First-principles data

Within transition-state theory on optB88-vdW//r2SCAN+rVV10 (no better than guessing on published processes), the initial uptake of methoxo(methyl)bis(methylcyclopentadienyl)hafnium after the inhibitor (dimethylamino)trimethylsilane (100 Pa; a layer with a one-molecule gap in each cell wherever it stays) on W(110) (bare) against a-Si3N4 terminated by NH2 at 4.3 per nm² and NH at 4.3 per nm² (precursor pressure at the surface 10 Pa) (remark: r2SCAN+rVV10 missed its lab check on sticking probabilities; first steps on ideal surfaces, not a film's selectivity; one patch of a glass that a learned potential made; the limits are for a further step that takes 1 s or no time; the slab has a lower form; this approach missed its lab check on selectivity; uptake on W(110) is rough) is found to have a lower bound on log10(r_uptake on W(110) / r_uptake on Si3N4) at 150 °C of 5.5, a lower bound on log10(r_uptake on W(110) / r_uptake on Si3N4) at 250 °C of 2.2, a lower bound on log10(r_uptake on W(110) / r_uptake on Si3N4) at 350 °C of -0.1, an upper estimate of log10 of the uptake rate on W(110) relative to Si3N4 at 150 °C of 6.7, an upper estimate of log10 of the uptake rate on W(110) relative to Si3N4 at 250 °C of 7.1 and an upper estimate of log10 of the uptake rate on W(110) relative to Si3N4 at 350 °C of 7.4.